VMo₅Si₂ (P-4m2) was studied in r²SCAN, where its vanadium 3d occupation number per atom equals 3.9, its DOS-weighted average of E − EF over occupied V 3d states equals -2.17 eV, its molybdenum 4d occupation number per atom equals 5.3, its DOS-weighted average of E − EF over occupied Mo 4d states equals -3.02 eV, its silicon 3p occupation number per atom equals 2.9 and its DOS-weighted average of E − EF over occupied Si 3p states equals -4.28 eV.
Within r2SCAN+rVV10, La₂CoGaSb (P4/mmm) is found to have a lanthanum 5d occupation number per atom of 2.2, a DOS-weighted average of E − EF over occupied La 5d states of -2.58 eV, a lanthanum 4f occupation number per atom of 0.3, a DOS-weighted average of E − EF over occupied La 4f states of -1.68 eV, a cobalt 3d occupation number per atom of 7.9 and a DOS-weighted average of E − EF over occupied Co 3d states of -2.15 eV.
Within r²SCAN, Sc₄AsTe₂S (P2/m) is found to have a scandium 3d occupation number per atom of 1.9, a DOS-weighted average of E − EF over occupied Sc 3d states of -2.92 eV, an arsenic 4s occupation number per atom of 1.6, a DOS-weighted average of E − EF over occupied As 4s states of -11.70 eV, an arsenic 4p occupation number per atom of 4.1 and a DOS-weighted average of E − EF over occupied As 4p states of -3.58 eV.
Within r²SCAN, Sr₃Ni₄Ir₂As₆ (Immm) is found to have a nickel 3d occupation number per atom of 8.9, a DOS-weighted average of E − EF over occupied Ni 3d states of -2.25 eV, an iridium 5d occupation number per atom of 8.1, a DOS-weighted average of E − EF over occupied Ir 5d states of -3.31 eV, an arsenic 4s occupation number per atom of 1.7 and a DOS-weighted average of E − EF over occupied As 4s states of -11.92 eV.
Rb₂Pa₂PuSe₆ (C2/m) was studied in r2SCAN+rVV10, where its rubidium 4p occupation number per atom equals 6.0, its DOS-weighted average of E − EF over occupied Rb 4p states equals -12.53 eV, its protactinium 6d occupation number per atom equals 2.3, its protactinium 5f occupation number per atom equals 1.8, its DOS-weighted average of E − EF over occupied Pa 5f states equals -1.36 eV and its plutonium 6d occupation number per atom equals 1.8.
Within r²SCAN, Cu₈Ga₃ (C2/m) is found to have a copper 3d occupation number per atom of 9.7, a DOS-weighted average of E − EF over occupied Cu 3d states of -3.46 eV, a gallium 4s occupation number per atom of 1.3, a DOS-weighted average of E − EF over occupied Ga 4s states of -7.28 eV, a gallium 4p occupation number per atom of 2.8 and a DOS-weighted average of E − EF over occupied Ga 4p states of -4.14 eV.
CuAgAu₁₄ (Amm2) was studied in r²SCAN, where its copper 3d occupation number per atom equals 9.8, its DOS-weighted average of E − EF over occupied Cu 3d states equals -2.12 eV, its silver 4d occupation number per atom equals 9.9, its DOS-weighted average of E − EF over occupied Ag 4d states equals -4.55 eV, its gold 5d occupation number per atom equals 9.8 and its DOS-weighted average of E − EF over occupied Au 5d states equals -4.25 eV.
Within r²SCAN, KCdAsO₄ (R-3) is found to have a potassium 3p occupation number per atom of 6.0, a barycentre of the filled part of the K 3p band referenced to the valence band edge Ev of -11.23 eV, a cadmium 4d occupation number per atom of 9.9, a barycentre of the filled part of the Cd 4d band referenced to the valence band edge Ev of -6.08 eV, an arsenic 4s occupation number per atom of 0.5 and a barycentre of the filled part of the As 4s band referenced to the valence band edge Ev of -7.98 eV.
Within r2SCAN+rVV10, Ba₃PdAs₂ (Pnma) is found to have a barium 5p occupation number per atom of 6.0, a barycentre of the filled part of the Ba 5p band referenced to the valence band edge Ev of -13.65 eV, a palladium 4d occupation number per atom of 9.6, a barycentre of the filled part of the Pd 4d band referenced to the valence band edge Ev of -2.53 eV, an arsenic 4s occupation number per atom of 1.8 and a barycentre of the filled part of the As 4s band referenced to the valence band edge Ev of -9.74 eV.
Ca₂YAg₉ (R-3m) was studied in r²SCAN, where its yttrium 4d occupation number per atom equals 1.9, its DOS-weighted average of E − EF over occupied Y 4d states equals -2.12 eV, its silver 4d occupation number per atom equals 9.9 and its DOS-weighted average of E − EF over occupied Ag 4d states equals -5.02 eV.
Within r2SCAN+rVV10, Y8Bi3Te4Se (R-3m) is found to have an yttrium 4d occupation number per atom of 2.1, a bismuth 6s occupation number per atom of 1.6, a DOS-weighted average of E − EF over occupied Bi 6s states of -11.56 eV, a bismuth 6p occupation number per atom of 3.9, a DOS-weighted average of E − EF over occupied Bi 6p states of -2.96 eV and a tellurium 5s occupation number per atom of 1.6.
Hf₂Pd₉Sn (P4/mmm) was studied in r²SCAN, where its tin 5p occupation number per atom equals 2.4 and its DOS-weighted average of E − EF over occupied Sn 5p states equals -4.47 eV.
Gd₄C₂Cl₃ (Pnma) was studied in r²SCAN, where its gadolinium 5d occupation number per atom equals 1.8, its DOS-weighted average of E − EF over occupied Gd 5d states equals -3.33 eV, its gadolinium 4f occupation number per atom equals 7.0, its DOS-weighted average of E − EF over occupied Gd 4f states equals -5.31 eV, its carbon 2p occupation number per atom equals 3.3 and its DOS-weighted average of E − EF over occupied C 2p states equals -2.07 eV.
alpha-Pb₃V₂O₈ (C2) was studied in r²SCAN, where its lead 6s occupation number per atom equals 1.8, its barycentre of the filled part of the Pb 6s band referenced to the valence band edge Ev equals -5.29 eV, its lead 6p occupation number per atom equals 0.9, its barycentre of the filled part of the Pb 6p band referenced to the valence band edge Ev equals -3.12 eV, its vanadium 3d occupation number per atom equals 2.9 and its barycentre of the filled part of the V 3d band referenced to the valence band edge Ev equals -3.20 eV.
Within r2SCAN+rVV10, NbRhTe₄ (Pmn2₁) is found to have a rhodium 4d occupation number per atom of 8.3, a DOS-weighted average of E − EF over occupied Rh 4d states of -3.35 eV, a niobium 4d occupation number per atom of 4.3, a DOS-weighted average of E − EF over occupied Nb 4d states of -2.81 eV, a tellurium 5s occupation number per atom of 1.8 and a DOS-weighted average of E − EF over occupied Te 5s states of -11.66 eV.
Within r2SCAN+U, CuPd₂O₄ (Fd-3m) is found to have a copper 3d occupation number per atom of 9.6, a DOS-weighted average of E − EF over occupied Cu 3d states of -2.42 eV, a palladium 4d occupation number per atom of 8.1, a DOS-weighted average of E − EF over occupied Pd 4d states of -4.61 eV, an oxygen 2p occupation number per atom of 4.9 and a DOS-weighted average of E − EF over occupied O 2p states of -5.49 eV.
Within r²SCAN, ScNi3B2 (Imma) is found to have a scandium 3d occupation number per atom of 1.9, a DOS-weighted average of E − EF over occupied Sc 3d states of -2.89 eV, a nickel 3d occupation number per atom of 8.7, a DOS-weighted average of E − EF over occupied Ni 3d states of -2.88 eV, a boron 2p occupation number per atom of 2.8 and a DOS-weighted average of E − EF over occupied B 2p states of -4.62 eV.
Within r²SCAN, LaTa₃O₉ (P2₁/m) is found to have a lanthanum 5d occupation number per atom of 1.0, a barycentre of the filled part of the La 5d band referenced to the valence band edge Ev of -2.76 eV, a lanthanum 4f occupation number per atom of 0.2, a barycentre of the filled part of the La 4f band referenced to the valence band edge Ev of -1.74 eV, a tantalum 5d occupation number per atom of 2.3 and a barycentre of the filled part of the Ta 5d band referenced to the valence band edge Ev of -3.49 eV.
Within r²SCAN, Ba₂Pt₄ZnSn₃ (P-4m2) is found to have a tin 5s occupation number per atom of 1.6, a DOS-weighted average of E − EF over occupied Sn 5s states of -7.61 eV, a tin 5p occupation number per atom of 3.0 and a DOS-weighted average of E − EF over occupied Sn 5p states of -3.15 eV.
Within r²SCAN, Sr2NiAuN (P4/mmm) is found to have a nickel 3d occupation number per atom of 8.7, a DOS-weighted average of E − EF over occupied Ni 3d states of -2.21 eV, a gold 5d occupation number per atom of 9.9, a DOS-weighted average of E − EF over occupied Au 5d states of -4.86 eV, a nitrogen 2p occupation number per atom of 4.5 and a DOS-weighted average of E − EF over occupied N 2p states of -4.00 eV.
Within r2SCAN+rVV10, Ag₃TcI₂Cl₆ (C2/m) is found to have a chlorine 3p occupation number per atom of 5.4 and a DOS-weighted average of E − EF over occupied Cl 3p states of -3.22 eV.
Nb₂Ga₃Ge (C2/m) was studied in r²SCAN, where its niobium 4d occupation number per atom equals 4.4, its DOS-weighted average of E − EF over occupied Nb 4d states equals -2.30 eV, its gallium 4s occupation number per atom equals 1.0, its DOS-weighted average of E − EF over occupied Ga 4s states equals -6.35 eV, its gallium 4p occupation number per atom equals 2.0 and its DOS-weighted average of E − EF over occupied Ga 4p states equals -3.49 eV.
PbMn₂Br₆ (C2/m) was studied in r2SCAN+U+rVV10, where its lead 6s occupation number per atom equals 2.0, its barycentre of the filled part of the Pb 6s band referenced to the valence band edge Ev equals -6.55 eV, its lead 6p occupation number per atom equals 1.4, its manganese 3d occupation number per atom equals 5.2, its barycentre of the filled part of the Mn 3d band referenced to the valence band edge Ev equals -3.32 eV and its bromine 4p occupation number per atom equals 5.5.
Within r²SCAN, ScNbIr₂Sb₂ (Pmn2₁) is found to have a scandium 3d occupation number per atom of 1.9, a barycentre of the filled part of the Sc 3d band referenced to the valence band edge Ev of -2.15 eV, a niobium 4d occupation number per atom of 4.1, a barycentre of the filled part of the Nb 4d band referenced to the valence band edge Ev of -2.83 eV, an iridium 5d occupation number per atom of 8.1 and a barycentre of the filled part of the Ir 5d band referenced to the valence band edge Ev of -3.23 eV.
Cs4RbAu2H (C2/m) was studied in r²SCAN, where its cesium 5p occupation number per atom equals 6.0, its DOS-weighted average of E − EF over occupied Cs 5p states equals -10.82 eV, its rubidium 4p occupation number per atom equals 6.0, its DOS-weighted average of E − EF over occupied Rb 4p states equals -13.27 eV, its gold 5d occupation number per atom equals 9.9 and its DOS-weighted average of E − EF over occupied Au 5d states equals -4.12 eV.
Pd₉Au₂Bi (P4/mmm) was studied in r²SCAN, where its palladium 4d occupation number per atom equals 9.3, its DOS-weighted average of E − EF over occupied Pd 4d states equals -2.36 eV, its gold 5d occupation number per atom equals 9.7, its DOS-weighted average of E − EF over occupied Au 5d states equals -3.99 eV, its bismuth 6s occupation number per atom equals 1.7 and its DOS-weighted average of E − EF over occupied Bi 6s states equals -11.34 eV.
Within r²SCAN, Ba₄NiGa₃ (Pmm2) is found to have a gallium 4p occupation number per atom of 3.0 and a DOS-weighted average of E − EF over occupied Ga 4p states of -1.68 eV.
ScPtZn₃ (P2₁/m) was studied in r²SCAN, where its scandium 3d occupation number per atom equals 2.1, its DOS-weighted average of E − EF over occupied Sc 3d states equals -2.28 eV, its platinum 5d occupation number per atom equals 9.2, its DOS-weighted average of E − EF over occupied Pt 5d states equals -3.69 eV, its zinc 3d occupation number per atom equals 10 and its DOS-weighted average of E − EF over occupied Zn 3d states equals -7.79 eV.
Sc₂CoCu (P4/mmm) was studied in r²SCAN, where its scandium 3d occupation number per atom equals 2.0, its DOS-weighted average of E − EF over occupied Sc 3d states equals -1.86 eV, its cobalt 3d occupation number per atom equals 7.9, its DOS-weighted average of E − EF over occupied Co 3d states equals -1.96 eV, its copper 3d occupation number per atom equals 9.7 and its DOS-weighted average of E − EF over occupied Cu 3d states equals -3.48 eV.
CsCrUO₆ (P2₁/c) was studied in r2SCAN+U, where its uranium 5f occupation number per atom equals 2.5, its barycentre of the filled part of the U 5f band referenced to the valence band edge Ev equals -2.29 eV, its oxygen 2p occupation number per atom equals 4.6 and its barycentre of the filled part of the O 2p band referenced to the valence band edge Ev equals -2.98 eV.
Within r²SCAN, La3Ga4Si2 (C2/m) is found to have a lanthanum 5d occupation number per atom of 2.2, a DOS-weighted average of E − EF over occupied La 5d states of -1.97 eV, a lanthanum 4f occupation number per atom of 0.1, a DOS-weighted average of E − EF over occupied La 4f states of -1.82 eV, a gallium 4s occupation number per atom of 1.0 and a DOS-weighted average of E − EF over occupied Ga 4s states of -7.27 eV.
Within r2SCAN+rVV10, Rb₂PdI₂Cl₄ (I4/mmm) is found to have a rubidium 4p occupation number per atom of 6.0, a barycentre of the filled part of the Rb 4p band referenced to the valence band edge Ev of -9.90 eV, a palladium 4d occupation number per atom of 8.6, a barycentre of the filled part of the Pd 4d band referenced to the valence band edge Ev of -2.74 eV, an iodine 5p occupation number per atom of 5.1 and a barycentre of the filled part of the I 5p band referenced to the valence band edge Ev of -1.66 eV.